Simulation summary

ε-Cu3Sn (Pmmn), (001) surface, 9.6 Å film
functional: PET-OMAD-S (machine-learned potential)
γ<sub>surf</sub>: 0.9 J m-2

CsLaTe2 (R-3m), (11-20) surface, 7.0 Å film
functional: DFT-r2SCAN
γ<sub>surf</sub>: 0.5 J m-2

Cd<sub>2</sub>Zn<sub>2</sub>S<sub>3</sub>Te (R3m), (11-20) slab, 4.0 Å thick film
functional: PET-OMat-S (machine-learned potential)
γ<sub>surf</sub>: 0.1 J m-2

BeCd<sub>3</sub>Te<sub>4</sub> (I-42m), (100) slab, 6.3 Å thick film
functional: DFT-PBEsol
γ<sub>surf</sub>: 0.7 J m-2

WZnAl<sub>2</sub> (I-4m2), (100) slab, 5.5 Å thick film
functional: HSEsol
remark: doubtful: it includes the strain energy of another functional's geometry
γ<sub>surf</sub>: 2.6 J m-2

In<sub>3</sub>Ga<sub>2</sub>Te<sub>5</sub> (I4/mmm), (110) slab, 9.1 Å thick film
functional: DFT-HSE06
remark: doubtful: it includes the strain energy of another functional's geometry
γ<sub>surf</sub>: 0.2 J m-2

VWGe4 (P4/mmm), (110) surface, 4.6 Å film
functional: DFT-r2SCAN
γ<sub>surf</sub>: 1.6 J m-2

TiZn3 (P63/mmc), (0001) surface, 8.5 Å film
functional: DFT-HSE06
remark: doubtful: it includes the strain energy of another functional's geometry
γ<sub>surf</sub>: 1.5 J m-2

MgAu<sub>2</sub>ZnAl (P3m1), (11-20) slab, 8.9 Å thick film
functional: DFT (LDA)
remark: doubtful: it includes the strain energy of another functional's geometry
γ<sub>surf</sub>: 1.3 J m-2

hafnium diantimonide (I4/mcm), (101) slab, 9.0 Å thick film
functional: DFT-HSE06
remark: doubtful: it includes the strain energy of another functional's geometry
γ<sub>surf</sub>: 0.8 J m-2

PtAu2 (P-3m1), (11-20) surface, 7.1 Å film
functional: PET-OMAD-S (machine-learned potential)
γ<sub>surf</sub>: 1.5 J m-2

lacunar spinel V<sub>4</sub>GeSe<sub>8</sub>, (001) slab, 10.0 Å thick film
functional: PET-OMat-S (machine-learned potential)
γ<sub>surf</sub>: 0.2 J m-2

zinc-blende BP (F-43m), (110) surface, 14.4 Å film
functional: r2SCAN+rVV10
remark: doubtful: it includes the strain energy of another functional's geometry
γ<sub>surf</sub>: 2.3 J m-2

KPtO6I (P312), (11-20) surface, 7.8 Å film
functional: MS-PBEl
remark: doubtful: it includes the strain energy of another functional's geometry
γ<sub>surf</sub>: 0.9 J m-2

FeSi2 (P4/mmm), (101) surface, 9.5 Å film
functional: DFT-HSE06
remark: doubtful: it includes the strain energy of another functional's geometry
γ<sub>surf</sub>: 1.7 J m-2

Zn<sub>2</sub>Al<sub>3</sub> (P-3m1), (10-10) slab, 9.7 Å thick film
functional: DFT (LDA)
remark: doubtful: it includes the strain energy of another functional's geometry
γ<sub>surf</sub>: 1.1 J m-2